| crystal | case | functional | remark | Cl 2p3/2 BE (vs. E_vac of the adsorbate-free surface, one-point calibration to experiment) [eV] |
|---|---|---|---|---|
| fluorinated α-Al2O3(1-102), with 8.2 terminal F and 8.2 bridging F per nm² | Cl atom (bonded to Al of the surface) of reacted HfCl4 (split into Cl3Hf (on F) and Cl (on Al)), coverage 0.82 per nm² | r2SCAN ΔSCF on r2SCAN+rVV10 geometries | its lab check passed, but had no case like this; the surface is metastable, as it has a lower form; other products may be lower | 207.85 |
| non-crystalline HfO₂ carrying 6.7 fluorine atoms per nm² of surface | Cl atom (bonded to Al, and to Hf of the surface) of intact adsorbed AlMe2Cl, coverage 0.84 per nm² | PBEsol ΔSCF on r2SCAN+rVV10 geometries | its lab check passed, but had no case like this; one small patch, and a learned potential made the glass; the surface is metastable, as it has a lower form | 204.65 |
| bare (1̄11) surface of monoclinic ZrO₂ | Cl atom (bonded to 2 Zr of the surface) of reacted SiH3Cl (split into SiH3 (on O) and Cl (on Zr)), coverage 0.75 per nm² | PBEsol ΔSCF on r2SCAN+rVV10 geometries | its lab check passed, but had no case like this; other products may be lower | 203.30 |
| β-Si₃N₄(0001) with 6.0 F and 6.0 NH per nm² | Cl atom (bonded to Al; one of 3 alike) of intact adsorbed AlCl3, coverage 0.67 per nm² | HSE06 ΔSCF on r2SCAN+rVV10 geometries | its lab check passed, but had no case like this | 204.61 |